When Mg2ScLa3 in P4/mmm, #123 is calculated with r²SCAN, the saturation magnetisation μ_0M_s is 0.013 T and the spin polarization P at the Fermi energy is 23 %.

We ran r²SCAN on Sr5Ba4 in P6_3/mcm, #193 and found that its saturation magnetisation μ_0M_s is 0.003 T and its spin polarization P at the Fermi energy is 12 %.

When VCoRbF6 in C2/c, #15 is calculated with r2SCAN+U, the saturation magnetisation μ_0M_s is 0.083 T.

We ran r2SCAN+rVV10 on NpSrLi2Cl8 in P2/m, #10 and found that its saturation magnetisation μ_0M_s is 0.11 T.

When Ta7Se12 in C2/m, #12 is calculated with r2SCAN+rVV10, the saturation magnetisation μ_0M_s is 0.017 T and the spin polarization P at the Fermi energy is 26 %.

We ran r2SCAN+U on CrSr2NaF8 in P2_1/c, #14 and found that its saturation magnetisation μ_0M_s is 0.21 T.

We ran r²SCAN on HgLiNa2F6 in P1, #1 and found that its saturation magnetisation μ_0M_s is 0.089 T.

We ran r²SCAN on NiFe3V12 in Pmmm, #47 and found that its saturation magnetisation μ_0M_s is 0.032 T and its spin polarization P at the Fermi energy is -12 %.

When NpAuTlTe3 in P2_1/m, #11 is calculated with r2SCAN+rVV10, the saturation magnetisation μ_0M_s is 0.20 T and the spin polarization P at the Fermi energy is 71 %.

When ScTaCoRu in F-43m is calculated with r²SCAN, the saturation magnetisation μ_0M_s is 0.20 T and the spin polarization P at the Fermi energy is 78 %.

When PtCo3Fe in P2_1/m, #11 is calculated with r²SCAN, the saturation magnetisation μ_0M_s is 1.72 T and the spin polarization P at the Fermi energy is -60 %.

When C22H26Br2CuN2O4 in P-1, #2 is calculated with r2SCAN+rVV10, the saturation magnetisation μ_0M_s is 0.021 T.